Compound	Symmetry	Case	Theory	Remark	Effective mass of electrons [m_0]	measured
SnSiO4	Cmmm	-	DFT (PBE)	-	0.25	-
willemite-II Si3N4	I-43d	at 15 GPa	r2SCAN meta-GGA	-	0.59	Si3N4 (amorphous): electron mass 0.5 m_e (film, approximate value)
Al$_{4}$P$_{3}$As	R3m	under uniaxial strain of +1% in the [11-20] direction	WC	-	0.33	-
KFeSe2	C2/c	+1.5% biaxial strain in the (001) plane	DFT (PBEsol)	doubtful	2.24	-
CdZn$_{2}$Al$_{2}$O$_{6}$	R3m	-	r2SCAN meta-GGA	-	0.38	-
PbLaScO$_{4}$	I4mm	under uniaxial strain of -1.5% in the [001] direction	DFT (PBE)	-	0.52	-
Pb$_{2}$HfTiO$_{6}$	Fm-3m	+2% isotropic strain within the (001) plane	DFT (PBE)	doubtful	0.26	-
GeC$_{2}$O$_{6}$	C222	-	DFT (PBEsol)	-	0.77	-
CdMg2SeTe2	P3m1	-	DFT (PBEsol)	-	0.13	-
Mg$_{4}$TeSe$_{3}$	R3m	-1% isotropic strain within the (0001) plane	DFT-LDA	-	0.17	-
Sr3SnTi2O9	P4/mmm	-	DFT-LDA	-	0.61	-
MgZnO$_{2}$	Cm	-	r2SCAN meta-GGA	-	0.31	-
Ga3Al3PSb5	P3m1	-	DFT (PBE)	doubtful: the gap is so narrow that the bands may be inverted	0.14	-
WMoS$_{2}$Se$_{2}$	P3m1	under 2 GPa	GFN1-xTB (tight binding)	-	1.10	-
AuCu$_{3}$O$_{2}$	R-3m	-	r2SCAN+D4	-	1.03	-
Cu2Ga2SSe3	C2	-	DFT-LDA	-	0.06	-
PbSi$_{3}$C$_{4}$	P3m1	-	GFN1-xTB (tight binding)	-	0.54	-
NaLiH$_{2}$	P4/mmm	ε$_{biax}$ = +2% in the (001) plane, all other strains zero	PBE+D3(BJ)	-	0.46	-
SiGe$_{5}$N$_{8}$	Pm	-1.2% isotropic strain within the (001) plane	DFT-LDA	-	0.31	-
tetragonal PbTiO3	P4mm	+2% biaxial strain in the (110) plane, other dimensions held	DFT (PBEsol)	doubtful	0.87	-
trigonal Se	P3221	-	PBE+D3(BJ)	-	0.10	-
matlockite (PbFCl)	-	-3% isotropic strain within the (001) plane	GLLB-SC	-	0.53	-
CsPbClBr2	P4/mmm	-	DFT (PBE)	-	0.23	-
Ag$_{2}$TaNbO$_{6}$	R3	+3.6% isotropic strain within the (0001) plane	DFT (PBEsol)	-	0.82	-